Ga6PdCe(102) surface (No. 123), terminated by Ga over Ga and Ga by r2SCAN => mean in-plane tensile surface stress 1.2 N/m
Tl3B3S10(011) surface (No. 2), terminated by Tl over Tl and TlS2 by r2SCAN => mean in-plane tensile surface stress 0.2 N/m
IrSr4O6(01-12) surface (No. 167), terminated by a half layer of Sr over O by r2SCAN (remark: The ionisation energy lies outside the usual range, so it may be wrong) => mean in-plane tensile surface stress 1.0 N/m
Rb2Se3(110) surface (No. 36), terminated by Rb over Se and Se by r2SCAN+rVV10 => mean in-plane tensile surface stress 0.1 N/m
Sn2Zn2Sr(11-2) surface (No. 11), terminated by ZnSn over Zn by r2SCAN => mean in-plane tensile surface stress 0.9 N/m
Be13Tm(110) surface (No. 226), terminated by Be over 2 Be by r2SCAN => mean in-plane tensile surface stress 0.6 N/m
AgCuGeSe3 (Cc), (010) surface, ending in 2 Se over CuGe by r2SCAN => mean in-plane tensile surface stress 1.0 N/m
Ba7Ge6(121) surface (No. 62), terminated by Ba (out of BaGe) over Ba, a half layer of Ba4Ge4, Ba3Ge, Ge, Ge (out of BaGe) and Ba by r2SCAN => mean in-plane tensile surface stress 0.6 N/m
NiScSi3(010) surface (No. 65), terminated by 2 Si over Ni by r2SCAN => mean in-plane tensile surface stress 4.3 N/m
Sc3GeS2(001) surface (No. 71), terminated by ScS over ScGe by r2SCAN => mean in-plane tensile surface stress 0.4 N/m
ZrVSi (P4/nmm), (100) surface, ending in ZrVSi over ZrVSi by r2SCAN => mean in-plane tensile surface stress 1.8 N/m
NpCl4(101) surface (No. 141), terminated by Cl over Cl and 2 Cl by r2SCAN+rVV10 => mean in-plane tensile surface stress 0.4 N/m
Rh3Er2Si(10-11) surface (No. 166), terminated by a half layer of Rh over Er by r2SCAN => mean in-plane tensile surface stress 3.0 N/m
Y5Rh2O12 (C2/m), (11-2) surface, ending in O over RhO4 by r2SCAN => mean in-plane tensile surface stress 1.9 N/m
Ca2SrBa3Te6(100) surface (No. 12), terminated by Te over BaCaTe by r2SCAN+rVV10 => mean in-plane tensile surface stress 0.7 N/m
PbMgEu(100) surface (No. 62), terminated by Eu over Mg by r2SCAN => mean in-plane tensile surface stress 0.4 N/m
In2BaP2(001) surface (No. 11), terminated by Ba over In by r2SCAN+rVV10 => mean in-plane tensile surface stress 0.6 N/m
Ba3GaSb3 (Pnma), (100) surface, ending in 3 Ba (out of Ba3Sb3) over 3 Sb (out of Ba3Sb3), 2 Ga, Ba3Sb3, Ba3Sb3, 2 Ga, Ba3Sb3, Ba3Sb3 and 2 Ga by r2SCAN+rVV10 => mean in-plane tensile surface stress 0.4 N/m
Mg4In2N (I41/amd), (001) surface, ending in In over Mg by r2SCAN => mean in-plane tensile surface stress 1.7 N/m
CuYb(100) surface (No. 62), terminated by Cu over Yb by r2SCAN => mean in-plane tensile surface stress 0.4 N/m
Cu2MgSiSe4 (Pmn21), (120) surface, ending in CuSe over MgSe and Se by r2SCAN => mean in-plane tensile surface stress 0.1 N/m
Al3IrY10(0001) surface (No. 194), terminated by a half layer of Y over 3 Y by r2SCAN => mean in-plane tensile surface stress 0.5 N/m
Zn4Sr3Ge4(114) surface (No. 71), terminated by Ge over Ge and SrZn by r2SCAN => mean in-plane tensile surface stress 0.4 N/m
BiPd2Y(100) surface (No. 225), terminated by a half layer of Pd over YBi by r2SCAN => mean in-plane tensile surface stress 0.5 N/m
PtAgAsS2(100) surface (No. 36), terminated by PtAgAsS2 over PtAgAsS2 by r2SCAN => mean in-plane tensile surface stress 0.9 N/m
RhCr3(110) surface (No. 223), terminated by a half layer of Rh over Cr by r2SCAN => mean in-plane tensile surface stress 0.5 N/m
Ba3SiI2(111) surface (No. 70), terminated by Ba over I by r2SCAN+rVV10 => mean in-plane tensile surface stress -0.1 N/m
Ce3B2N4 (Immm), (011) surface, ending in half a plane of Ce over N by r2SCAN => mean in-plane tensile surface stress 0.2 N/m
Sn2Cr(011) surface (No. 70), terminated by Sn over Cr by r2SCAN => mean in-plane tensile surface stress 0.9 N/m
Ti5MgO10(001) surface (No. 11), terminated by 2 O over MgO by r2SCAN => mean in-plane tensile surface stress 1.6 N/m
SrCa2LaAu4 (R-3m), (0001) surface, ending in half a plane of Sr over Au by r2SCAN => mean in-plane tensile surface stress 0.9 N/m
SnSr2Ge(001) surface (No. 11), terminated by Sr over Ge by r2SCAN => mean in-plane tensile surface stress 0.6 N/m